First-principles data

With HSE06 on r2SCAN geometries, we obtain for an In atom (bonded to 5 O and 1 H; to 6 O without the defect; 2.17 Å from the defect) at an O vacancy holding one H (charge +1; as H on metal; the missing O was bonded to 4 In; nearest metals In at 2.2 Å, In at 2.2 Å, In at 2.4 Å, In at 2.6 Å and In at 3.6 Å) in In-Ga-O in the amorphous phase (In:Ga at. ratio 2:1) (remark: such values missed their lab check, which had only other elements; a learned potential made the glass) a quadrupole coupling constant C_Q of ¹¹⁵In of 275 MHz.
Calculations on an In atom (bonded to 5 O; 3.20 Å from the defect) at an O vacancy (charge +2; the missing O was bonded to 3 In; nearest metals In at 1.9 Å, In at 2.2 Å, In at 2.5 Å, In at 3.0 Å and In at 3.2 Å) in amorphous In-Zn oxide (In:Zn = 2:1) with r²SCAN (remark: such values missed their lab check, which had only other elements; a learned potential made the glass) yield a quadrupole coupling constant C_Q of ¹¹⁵In of 341 MHz and a quadrupolar asymmetry of 0.27.
Calculations on an In atom (bonded to 5 O at 2.02 to 2.17 Å) in amorphous 10:1:1 indium-gallium-zinc oxide (undefected host, quenched structure no. 5) with LAK on r2SCAN geometries (remark: such values missed their lab check, which had only other elements; a learned potential made the glass) yield a quadrupole coupling constant C_Q of ¹¹⁵In of -248 MHz.
Calculations on an In atom (neighbours O at 2.07, 2.14, 2.14, 2.20, 2.23 and 2.62 Å; nearest metal Zn at 2.86 Å; 2.53 Å from the defect) at interstitial H (charge +1; as a hydroxyl; nearest metals Zn at 2.4 Å, In at 2.5 Å, Zn at 2.7 Å, In at 2.7 Å and Ga at 3.0 Å) in amorphous 2:1:3 indium-gallium-zinc oxide with HSE06 on r2SCAN geometries (remark: such values missed their lab check, which had only other elements; a learned potential made the glass; includes a lasting rearrangement of the glass) yield a quadrupole coupling constant C_Q of ¹¹⁵In of -203 MHz and a quadrupolar asymmetry of 0.44.
Calculations on an In atom (bonded to 5 O at 2.09 to 2.23 Å) in amorphous 3:2:1 indium-gallium-zinc oxide (undefected host, quenched structure no. 6) with LAK on r2SCAN geometries (remark: such values missed their lab check, which had only other elements; a learned potential made the glass) yield a quadrupole coupling constant C_Q of ¹¹⁵In of -186 MHz.
With HSE06 on r2SCAN geometries, we obtain for an In atom (bonded to 6 O; to 5 O without the defect; 3.12 Å from the defect) at interstitial H (charge -1; as a hydroxyl; nearest metals Zn at 2.4 Å, Zn at 2.4 Å, Zn at 2.5 Å, In at 2.5 Å and In at 3.1 Å) in In-Zn-O in the amorphous phase (In:Zn at. ratio 5:1) (remark: such values missed their lab check, which had only other elements; a learned potential made the glass; metals trap two of the electrons, and in HSE06 such forms are almost never as stable as charge +1; includes a lasting rearrangement of the glass) a quadrupole coupling constant C_Q of ¹¹⁵In of -294 MHz.
Calculations on an In atom (bonded to 6 O; 3.50 Å from the defect) at interstitial H (charge -1; as H on metal; nearest metals In at 1.9 Å, In at 2.8 Å, In at 2.8 Å, In at 3.1 Å and In at 3.5 Å) in amorphous In2O3 with r²SCAN (remark: such values missed their lab check, which had only other elements; a learned potential made the glass; usually not the lowest form at this charge) yield a quadrupole coupling constant C_Q of ¹¹⁵In of 129 MHz and a quadrupolar asymmetry of 0.71.